* AlN, N self-interstitial complexed with Hf incorporated on the Al sublattice (N_i–Hf_Al), charge +1, spin 1/2, about C1 symmetry, nucleus: N with 1 N at 1.34 Å, 1 Al at 1.80 Å and 1 Hf at 2.05 Å, part of the defect and with the most spin: r2SCAN on HSE06 geometries (remark: in a test radical the isotropic part was over 25% off the all-electron value) isotropic ¹⁴N hyperfine coupling a 38.4 MHz, axial ¹⁴N hyperfine coupling b (A∥ = a + 2b) 29.4 MHz